Computed values

crystal, case, theory, remark, "core-level C 1s binding-energy shift (relative to C bonded to 2 H, C and S in gaseous EtSH) [eV]", "initial-state part of the C 1s shift (relative to C bonded to 2 H, C and S in gaseous EtSH) [eV]", "final-state (screening) part of the C 1s shift (relative to C bonded to 2 H, C and S in gaseous EtSH) [eV]"
amorphous SiO2 with 4.1 OH groups/nm², "C atom (in C2H5S; bonded to 2 H, C and S) of the adsorbed product of the step OH* + EtSH → SEt* + H2O, adsorbed at a surface density of 0.69 × 10¹⁴ per cm²", r2SCAN ΔSCF on r2SCAN+rVV10 geometries, "not checked against measurements; one small patch, and a learned potential made the glass; the surface is metastable, as it has a lower form; the product may have lower forms", -0.35, 0.54, -0.89